First-principles data

PW91 run on alpha-NaFeO2-type SrHfN2, (11-20) slab, slab thickness = 4.9 Å finished: ionization energy = 2.09 eV
r²SCAN+rVV10 run on PtOS (P3m1, no. 156) finished: elastic constant C44 = 38.02 GPa
r²SCAN+rVV10 run on CuPt-ordered Ga0.5Al0.5As, (11-20) slab, slab thickness = 8.0 Å (remark: doubtful: it includes the strain energy of another functional's geometry) finished: surface energy = 0.91 J/m2
r2SCAN run on SnSiGe2O8 (P-1, no. 2) finished: mean electron effective mass = 0.28 m_e
PBEsol run on LaCu2Sn2 (P4/nmm, no. 129), (100) slab, slab thickness = 8.9 Å finished: density of states within about 0.2 eV of the Fermi level = 0.559 states/eV per atom
PBEsol run on Sc2ZnSiO6 (P21/c, no. 14), Va(Si)× center, 40-atom simulation cell (remark: doubtful: the moment doesn't fit the electron count, so bands are partly filled on this k-mesh) finished: net spin moment of the cell = 0.834 μB, largest spin moment on one atom = 0.117 μB
r2SCAN run on HfWO5 (Pmc21), neutral W-on-Hf antisite, 28-atom cell (remark: doubtful: the moment doesn't fit the electron count, so bands are partly filled on this k-mesh) finished: calculated widest gap near the Fermi level = 2.190 eV, calculated gap between filled and empty levels = 0.000 eV
PBE run on Sr2HfZrO6 (P4/mmm, no. 123) finished: volume = 14.4 Å³/atom